Calculated properties

formula	space group	case	functional	remark	formation enthalpy [eV]
ordered Sn0.5Si2.5Ge2C	P1, No. 1	V_Si^{0} (site 3 of 5), 24 atoms per supercell, pure elements as reference	LDA	doubtful: it includes the strain energy of another functional's geometry	1.90
calcium platinum germanide (Ca3Pt2Ge3)	P21/m, No. 11	Pt_i^{0}, 32 atoms per supercell, pure elements as reference	PET-OMAD-S (machine-learned potential)	-	0.39
PtCu3Zn4 intermetallic	Pmma, No. 51	C_i^{0}, 32 atoms per supercell, pure elements as reference	r²SCAN+SOC	doubtful: it includes the strain energy of another functional's geometry	2.98
niobium tungsten telluride (NbWTe4)	P-3m1, No. 164	V_Te^{0} (site 4 of 4), 48 atoms per supercell, pure elements as reference	r²SCAN+SOC	doubtful: it includes the strain energy of another functional's geometry	1.70
MnNiZn6 intermetallic	P4/mmm, No. 123	V_Zn^{0} (site 1 of 2), 32 atoms per supercell, pure elements as reference	SevenNet-0 (machine-learned potential)	-	0.63
V3Au2 intermetallic	I4/mmm, No. 139	v_V^{0} (8-fold site), in the gold-rich limit, using a cell of 25 atoms	vdW-DF-C09	doubtful: it includes the strain energy of another functional's geometry	2.71
cobalt nickel germanide (CoNi3Ge4)	Pm, No. 6	V_Ni^{0} (site 1 of 3), 32 atoms per supercell, pure elements as reference	PET-OMat-S (machine-learned potential)	-	1.16
zirconium palladium silicide (ZrPdSi)	Pnma, No. 62	Pd_Zr^{0}, 24 atoms per supercell, pure elements as reference	PBEsol	-	2.19
ordered Cd0.75Hg0.25Se	Pmc21, No. 26	Hg_i^{0}, 32 atoms per supercell, pure elements as reference	LDA	doubtful: it includes the strain energy of another functional's geometry	0.93
lanthanum cobalt arsenide (LaCoAs2)	I4/mmm, No. 139	V_As^{0} (4-fold site), 32 atoms per supercell, pure elements as reference	r2SCAN	doubtful: the cells may differ in a second way, such as a distortion that only some of them made, so their differences needn't come from the stated change	3.36
SmC3O6H3	R3m, No. 160	O_i^{0}, 26 atoms per supercell, pure elements as reference	PBEsol	-	-2.26
barium titanium niobium oxide (Ba2TiNbO6)	P4/mmm, No. 123	V_O^{0} (next to 2 Ti), 30 atoms per supercell, pure elements as reference	PBEsol	-	6.08
MgY3Ag4 intermetallic	P4/mmm, No. 123	V_Y^{0} (site 1 of 3), 32 atoms per supercell, pure elements as reference	PBEsol	-	1.90
magnesium vanadium oxide (MgV4O10)	P-1, No. 2	v_V^{0} (4-fold site), 30 atoms per supercell, pure elements as reference	PBEsol	-	8.14
strontium tin germanide (Sr2SnGe2)	P4/mbm, No. 127	Sr_i^{0}, 30 atoms per supercell, pure elements as reference	PBEsol	doubtful: the cell's symmetry or starting geometry may have kept it from a lower structure	1.93
SrPt6Ga4	P-6m2	neutral C interstitial, 33-atom cell, from the pure elements	rev-vdW-DF2	doubtful: it includes the strain energy of another functional's geometry	3.44